HISS gives Au3RhNi2Ag6 [Cmmm] a calculated band gap of 0.00 eV.
rVV10 gives chlorine replacing selenium (site 1 of 6) in Mo3TaSe6Te2 [P3m1] (on 1 of 18 sublattice sites) a largest spin moment on one atom of 0.000 μB.
HSE06 gives zirconium replacing titanium (site 3 of 3) in Ti3NbHfC5 [R3m] (on 1 of 12 sublattice sites) a substitution energy of 0.36 eV.
BEEF-vdW predicts that Ca substituting for Ti in C15 TiCo2 [Fd-3m] (1 in 8) has a substitution energy of 1.78 eV.
HSE06 predicts that the (10-10) surface of Ti3Ni3GeSi2 [P-62m] (15.8 Å film) (remark: doubtful: it includes the strain energy of another functional's geometry) has a surface energy of 2.82 J/m2.
LDA gives Zn2PtZr [F-43m] (remark: doubtful: it includes the strain energy of another functional's geometry) an energy of formation of -0.65 eV/atom.
PBEsol predicts that molybdenum replacing titanium in alpha-AuTi (on 1 of 16 sublattice sites) has a density of states within about 0.4 eV of the Fermi level of 0.619 states/eV per atom.
r2SCAN gives a neutral vacancy on the zirconium sublattice in AlPdRhZr [I-4m2] (32-atom cell, μ_i = μ_i(pure element)) a defect formation energy of 2.59 eV.
r2SCAN gives SnCsSe3 [P-1] a volume of 36.4 Å³/atom.
HISS predicts that the (100) surface of La3Mn2N5 [Immm] (5.4 Å film) (remark: not the ground state) has a largest spin moment on one atom of 3.287 μB.
HSE06 gives In8Mg [I4/mmm] (remark: doubtful) a density of states within about 0.2 eV of the Fermi level of 0.357 states/eV per atom.
RS-DDH predicts that neutral antisite iodine on the lead sublattice (site 2 of 3) in Pb3TeO4I2 [C2] (30-atom host supercell) has a calculated widest gap near the Fermi level of 1.347 eV, a calculated gap between filled and empty levels of 0.829 eV, a net spin moment of the cell of 1 μB and a largest spin moment on one atom of 0.293 μB.
HSE06 predicts that the (100) surface of Ni5O8 [C2/m] (13.5 Å film) (remark: not the ground state) has a net moment of 0.31 μB/atom.
MEAM (force field) gives the (100) facet of Fe4Mn3 [C2/m] (slab thickness = 8.0 Å) a surface energy of 1.84 J/m2.
HSE12+SOC gives the (100) surface of TaRhCoZn [I-4m2] (6.0 Å film) a density of states within about 0.2 eV of the Fermi level of 0.354 states/eV per atom.
HSE06 predicts that the (010) facet of NiNbZrP [P2_1/m] (slab thickness = 5.3 Å) has a density of states within about 0.2 eV of the Fermi level of 0.558 states/eV per atom.
PET-OMAD-S (machine-learned potential) predicts that In3CuLa [I4mm] has an elastic constant C44 of 31.89 GPa, a Poisson's ratio (Hill average) of 0.310, a longitudinal speed of sound in a polycrystal of 3.633 km/s, a transverse speed of sound in a polycrystal of 1.905 km/s and an elastic Debye temperature of 222.2 K.
HSE06 gives rhenium replacing strontium in strontium orthostannate (Sr2SnO4) [P4_2/ncm] (on 1 of 8 sublattice sites) (remark: doubtful: differences from other cells or methods may come from unequal k-meshes, smearings or other settings) a largest spin moment on one atom of 1.722 μB.
r2SCAN predicts that a neutral vacancy on the aluminum sublattice in AlZnPdTi [F-43m] (32-atom host supercell) has a density of states within about 0.4 eV of the Fermi level of 0.410 states/eV per atom.
BLYP predicts that RuBa3Sb2O6 [P-3m1] has a calculated band gap of 0.00 eV.
r2SCAN predicts that CaNi8 [I4/mmm] has a density of states within about 0.4 eV of the Fermi level of 1.100 states/eV per atom, a spin polarisation near the Fermi level of -73.44 % and a largest spin moment on one atom of 0.699 μB.
PBEsol gives MgLu2Ni9 [R3m] a volume of 13.0 Å³/atom.
HISS+SOC gives the (11-20) surface of MgCdSTe [R3m] (4.3 Å film) a calculated band gap of 3.65 eV.
r2SCAN predicts that platinum replacing copper (9-fold site) in Sn2Cu4Sc3 [P31m] (on 1 of 12 sublattice sites) has a density of states within about 0.4 eV of the Fermi level of 0.554 states/eV per atom.
r2SCAN gives a two-dimensional crystal of MnAs2F12 [P-1] (1L) a calculated band gap of 3.37 eV.
vdW-DF-C09 predicts that a sheet of Cr2PdTe6 [P-31m] (2 layers) has a density of states within about 0.2 eV of the Fermi level of 0.460 states/eV per atom, a spin polarisation near the Fermi level of 28.83 % and a largest spin moment on one atom of 2.789 μB.
SevenNet-0 (machine-learned potential) gives neutral antisite nickel on the cobalt sublattice in Ni2CoMoSi5 [I-4m2] (45-atom cell, μ_i = μ_i(pure element)) a defect formation energy of 0.22 eV.
LDA predicts that a neutral vacancy on the barium sublattice in Ta3Ba4LiO12 [Im-3m] (40-atom cell, μ_i = μ_i(pure element)) (remark: doubtful: it includes the strain energy of another functional's geometry) has a defect formation energy of 9.53 eV.
HSE06 predicts that the (101) facet of ordered W1.5Mo0.5Cr [P4/mmm] (slab thickness = 5.8 Å) has a net moment of 0.66 μB/atom.
r2SCAN predicts that platinum replacing silver (next to 3 Te) in ordered RbAgSe0.5Te0.5 [P-6m2] (on 1 of 8 sublattice sites) has a substitution energy of 0.48 eV.
HSE06 gives a neutral vacancy on the aluminum sublattice (site 4 of 4) in ordered Sc0.25Ga0.125Al0.625N [Cm] (64-atom host supercell) a calculated widest gap near the Fermi level of 2.306 eV, a calculated gap between filled and empty levels of 1.548 eV, a net spin moment of the cell of 3 μB and a largest spin moment on one atom of 0.654 μB.
LDA gives the (100) facet of Ir4Ru5 [I4/mmm] (slab thickness = 4.0 Å) a density of states within about 0.2 eV of the Fermi level of 1.204 states/eV per atom.